First-principles data

r2SCAN meta-GGA run on La6N5S in C2/m, #12 finished: stiffness coefficient c44 = 59.4 GPa, stiffness coefficient c55 = 66.1 GPa, stiffness coefficient c66 = 50.2 GPa, stiffness coefficient c15 = -5.5 GPa, stiffness coefficient c25 = 3.8 GPa, stiffness coefficient c35 = -1.0 GPa
r2SCAN meta-GGA run on Y4SiS3 in I4/mmm, #139 finished: stiffness coefficient c11 = 217 GPa, stiffness coefficient c12 = 26.7 GPa, stiffness coefficient c13 = 26.3 GPa, stiffness coefficient c33 = 206 GPa, stiffness coefficient c44 = 42.7 GPa, stiffness coefficient c66 = 44.8 GPa
r2SCAN meta-GGA run on CrGaMgS4 in Imma, #74 finished: stiffness coefficient c44 = 51.4 GPa, stiffness coefficient c55 = 53.3 GPa, stiffness coefficient c66 = 19.0 GPa
r2SCAN meta-GGA run on Rb2Mg(SeO4)2·6H2O in P21/c, #14 finished: stiffness coefficient c44 = 8.8 GPa, stiffness coefficient c55 = 13.9 GPa, stiffness coefficient c66 = 5.8 GPa, stiffness coefficient c15 = -4.2 GPa, stiffness coefficient c25 = 1.5 GPa, stiffness coefficient c35 = -1.2 GPa
r2SCAN meta-GGA run on Ga3RhMg3 in C2/m, #12 finished: stiffness coefficient c11 = 124 GPa, stiffness coefficient c12 = 51.3 GPa, stiffness coefficient c13 = 56.5 GPa, stiffness coefficient c22 = 55.7 GPa, stiffness coefficient c23 = 59.1 GPa, stiffness coefficient c33 = 105 GPa
r2SCAN meta-GGA run on Hf7P4 in C2/m, #12 finished: stiffness coefficient c46 = 6.3 GPa
r²SCAN+rVV10 run on C24H46Cl2P2Pd in P-1 finished: stiffness coefficient c11 = 16.8 GPa, stiffness coefficient c12 = 7.9 GPa, stiffness coefficient c13 = 10.0 GPa, stiffness coefficient c22 = 24.5 GPa, stiffness coefficient c23 = 10.8 GPa, stiffness coefficient c33 = 17.4 GPa
r2SCAN meta-GGA run on SnIrMg in Pnma, #62 finished: stiffness coefficient c44 = 40.2 GPa, stiffness coefficient c55 = 61.0 GPa, stiffness coefficient c66 = 38.7 GPa